First-principles data

r2SCAN ΔSCF on r2SCAN+rVV10 geometries predicts that a surface Cu atom (bonded to 9 Cu, and to O of the adsorbate; level with the adsorbate-free surface's top heavy atom) beside reacted POCl3 (split into Cl2OP (on Cu) and Cl (on Cu)) on clean Cu(111) surface (surface coverage 1.14 nm⁻²) (remark: its lab check passed, but had no case like this; other products may be lower) has a Cu 2p3/2 binding energy (referenced to the Fermi level, calibrated to one measured line) of 932.50 eV, a Cu 2p3/2 chemical shift referenced to the substrate's own Cu 2p3/2 line of -0.30 eV, an initial-state term of ΔE_B(Cu 2p3/2) relative to the substrate line of -0.32 eV and a final-state relaxation term in BE(Cu 2p3/2) − BE(substrate Cu 2p3/2) of 0.02 eV. transition-state theory on rev-vdW-DF2//r2SCAN+rVV10 gives the reaction [C4H9S]* + MoO2Cl2 → Cl* + [C4H9S]MoO2Cl at a full inhibitor layer of butanethiol (bound by BuSH + OH* → C4H9S* + H2O; 2.7 per nm²) on a-TiO2 (4.1 OH/nm²) (supercell area 1.46 nm², p_gas = 10 Pa) (remark: not checked against measurements; in the adsorbed product the ligand only bridges to the surface; one patch of a glass that a learned potential made; with estimated vibrations) an Arrhenius-form activation energy for release of the gaseous product from the surface at 400 °C of 1.21 eV and a log10 of the desorption rate constant of the gaseous product in s⁻¹ at 400 °C of 10.5. r2SCAN+rVV10 gives isolated phosphorus adatom on an unsupported 2H-WSe2 monolayer (remark: the same atoms are lower as another defect; not checked against measurements) a formation energy when neutral (from black P) of 3.18 eV. HSE06 (partly with r2SCAN force constants) + T-matrix and Boltzmann transport gives a Cr-for-B substitution in zinc-blende BP (neutral charge state, spin magnetic moment 3 μ_B) (remark: the same calculation in r2SCAN missed its lab check; leaves out scattering by the defect's spin or reorientation; rough, as its electronic state depends on the k-points; rough, as an atom is too loosely held to be harmonic) a lattice thermal conductivity κ_L (300 K, 1e17 defects/cm³) of 525 W/m·K, a κ_ph (T = 300 K, n_def = 1 × 10¹⁸ cm⁻³) of 465 W/m·K, a phonon contribution to the thermal conductivity at 300 K with 1 × 10¹⁹ defects per cm³ of 285 W/m·K and a lattice thermal conductivity (LTC) with 1 × 10^20 defects/cm^3 at T = 300 K of 86.1 W/m·K. B2GP-PLYP-D3(BJ)//ωB97X-D3(BJ) gives the gas-phase electron-impact dissociative ionization e + PO(OH) → PO⁺ + OH + 2e (remark: not checked against measurements) a thermochemical threshold E_th(0 K) of 13.04 eV. RPBE predicts that substitutional Si at the Ir site of the Σ5 (310)[001] symmetric tilt grain boundary in CsCl-type IrAl (solute concentration at the boundary of 1 atom/0.85 nm²) (remark: not checked against measurements; the solute relaxes over 1 Å off that site) has a segregation energy at the most stable site, relative to a substitutional site in bulk IrAl (negative = favorable segregation) of -2.23 eV. r2SCAN+rVV10 predicts that one CH4 molecule in organosilica glass (SiCOH) with equimolar CH3 and Si (model composition Si22C22O33H66) (at the transition state in the bottleneck of one cell, centered 1.76 Å from the nearest atom of the unperturbed glass, shortest contact H···H 2.08 Å) (remark: the glass is a bond-switching model; the gas only turns or shifts at the saddle; a lower path may be missing; the top is approximate, as no saddle converged) has a highest harmonic normal-mode frequency of the gas species with the glass network fixed of 3180 1/cm, a 2nd highest harmonic frequency of the guest (host atoms fixed) of 3170 1/cm, a harmonic vibrational frequency of the guest's 3rd highest mode with the glass atoms frozen of 3160 1/cm, a guest harm. vib. freq. (4th highest, glass fixed) of 3030 1/cm, a guest harm. vib. freq. (5th highest, glass fixed) of 1550 1/cm and a guest harm. vib. freq. (6th highest, glass fixed) of 1550 1/cm. LAK on r2SCAN geometries predicts that an O atom (bonded to 1 Ga and 3 Zn; 2.90 Å from the defect) at interstitial H (charge -1; as H on metal; nearest metals Ga at 1.6 Å, Ga at 2.2 Å, Ga at 3.0 Å, Zn at 3.1 Å and Zn at 3.3 Å) in amorphous Ga-Zn oxide (Ga:Zn = 1:1) (remark: such values missed their lab check; a learned potential made the glass; usually not the lowest form at this charge) has a ¹⁷O NMR quadrupolar coupling parameter C_Q of 2.49 MHz. CCSD(T)//ωB97X-D3(BJ) gives the gas-phase dissociative electron attachment e⁻ + BH2(OMe) → BH2⁻ + OCH3 (remark: not checked against measurements; a ground state's spin is unsure) a thermochemical threshold E_th(0 K) of 5.77 eV. rev-vdW-DF2 predicts that SiH4(ads) → SiH3(ads) + H(ads) on TiSi2(111) (C54 phase, Si termination, Br precoverage 8.8 nm⁻²) (1.36 nm² of surface per periodic cell) (remark: the layer has a lower arrangement that the search missed; the barrier may be too high, as the path starts above the reactants' lowest state; the surface itself rearranges; counts from the reactant's rearranged layer; the top may be too high, as its layer is in a higher form than the reactant's; the search may have missed a lower arrangement of the layer; may include a further rebuilding of the surface; the layer is metastable) has a Si–H distance in the transition state, breaking bond of 1.72 angstrom, a magnitude of the imaginary vibrational wavenumber at the saddle point, slab kept rigid of 166 1/cm, a Bader charge on the adsorbate in the transition state (net) of -0.15 e and a ZPE correction to E_a,fwd of -0.03 eV. r2SCAN+rVV10 gives the reaction Si-O + H2O → Si-OH + H-O of one molecule with one Si-O bond in porous methylated silica glass (SiCOH) containing two CH3 groups per three Si (modeled by Si27C18O45H54) (once the molecule has reacted with one 1.61 Å bond between the attacked Si (bonded to 4 O) and the leaving O (bonded to 2 Si, bond angle 133°), selected for its low transition state) (remark: the glass is a bond-switching model) a QTAIM charge of the attacked Si center of 3.25 e, a q_Bader(leaving O) of -1.43 e, a partial charge (Bader) on the molecule's O of -1.47 e and a Bader charge q(H) of the transferred atom of 0.63 e. DFT-r2SCAN predicts that Mn migration by the interstitial mechanism in 3C-SiC [F-43m] (path: the lowest for long-range travel, charge +2) (remark: not checked against measurements) has a migration barrier at a hydrostatic volumetric strain of -1.5% of 2.649 eV, a migration barrier at a hydrostatic volumetric strain of +1.5% of 2.519 eV, an activation energy for migration in the most favorable orientation, (001) biaxial strain of -2% of 2.690 eV, an activation energy for migration in the most favorable orientation, (001) biaxial strain of +2% of 2.456 eV, a minimum hopping barrier among orientations at ε = -1% under uniaxial stress σ ∥ [110] of 2.559 eV and a minimum hopping barrier among orientations at ε = +1% under uniaxial stress σ ∥ [110] of 2.501 eV. DFT-r2SCAN predicts that the complex formed by a Cl-for-O substitution and a vacant O site in corundum (Al2O3) (most stable geometry for each charge state) (remark: not checked against measurements) has an ε(0/+) − E_v of 5.81 eV, a pressure derivative of the (+1/0) level position above the valence-band maximum of 21 meV/GPa and a linear pressure coefficient of E_CBM − ε(+1/0) of 28 meV/GPa. r2SCAN+rVV10 predicts that the reaction P=O + H2O → P(OH)-OH of one molecule with one P=O bond in borophosphosilicate glass with a 3:2:14 molar ratio of boron to phosphorus to silicon (model composition Si28B6P4O75) (at one 1.46 Å bond picked for a low product, with the attacked P bonded to 4 O, and the double bond's O to 1 P) (remark: barely checked against measurements; the glass is a bond-switching model; probably about 0.2 eV too low, to judge by coupled cluster on molecules) has a ΔE‡ (relative to the separated gas molecule and glass) of 1.40 eV. DFT-r2SCAN gives substitutional F on the O site in amorphous In-Ga-O (In:Ga = 1:1) (O site originally coordinated by Ga (2.02 Å) and three In (2.09, 2.17, 2.33 Å), E_F at the CBM, referenced to ½F2 and ½O2) (remark: a learned potential made the glass; not checked against measurements; one site in one model; the ion has left its site, so it's more like an interstitial near a neutral vacancy) a defect formation energy, q = -1 of 0.15 eV. PBE0-D3(BJ)//ωB97X-D3(BJ) gives the gas-phase addition MoOCl4 + SiH4 → MoH(SiH3O)Cl4 (remark: not checked against measurements; a species has a lower, rearranged form) an enthalpy of reaction at 298 K of 0.6 kJ mol⁻¹.